Simulation summary

HSE06+D3(BJ) gives SO3 (space group P2_1/c, No. 14) (-2% uniaxial strain parallel to [001]) a calculated smallest direct gap of 7.563 eV. PBE0 gives okayamalite (Ca2B2SiO7) (uniaxially strained by +2% along [100], zero transverse strain) a calculated smallest direct gap of 8.378 eV. DFT-HSE06 predicts that BaSc2Te4O12 (space group P-1, No. 2) (uniaxially strained by -3.6% along [100], zero transverse strain) has a calculated smallest direct gap of 4.843 eV and an optical transition energy (median) of 8.893 eV. HISS+SOC gives C3H9ClPb (space group P21/m) (at 4 GPa) a calculated smallest direct gap of 5.831 eV and a hole effective mass (harmonic mean over directions) of 2.975 mₑ.